Computed values

When La2P4O8BrCl (I4/mmm, #139) is calculated with MACE-MPA-0 (machine-learned potential), the lowest optical phonon at the zone centre (negative if imaginary) is -486.9 cm⁻¹.
We ran WC on Sc4NiPt3Cu4Sn4 (P-43m, #215) and found that its theoretical band gap is 0.00 eV.
We ran DFT-r2SCAN on Nb5As (Cmmm, #65) and found that its density is 8.581 g/cm³, its mean distance to the nearest neighbour is 2.803 Å, its lattice constant a is 4.459 Å, its lattice constant b is 13.58 Å, its lattice constant c is 3.448 Å and its mean distance from the As site to its 14 nearest neighbours is 3.001 Å.
We ran mBEEF on Al2ZnSnN4 (Pm) (on the lattice of Sc2ZnSnN4) and found that its mean electron mass is 0.14 electron masses.